Simulation summary

* Ni$_2$PdSi$_2$ (I4/mmm), pressure: 6 GPa: HSE06 density of states within about 0.2 eV of the Fermi level 0.417 states/eV per atom
* BeSe$_2$ (Pa$\bar{3}$), pressure: 2 GPa: PBEsol+D3 enthalpy relative to the Pnnm structure -43.12 meV/atom
* ZrIr2Si3 (I4/mmm): M11-L density of states within about 0.4 eV of the Fermi level 0.416 states/eV per atom
* GaIn$_2$PtZr$_4$ (I4/mmm): r2SCAN formation energy -0.60 eV/atom